First-principles data

With rev-vdW-DF2, we obtain for SiH2(NMe2)2 adsorbed on bare Cu(111) (molecularly adsorbed at 1.14 per nm²) a d_min(Si_ads-Cu_surf) of 2.38 Å.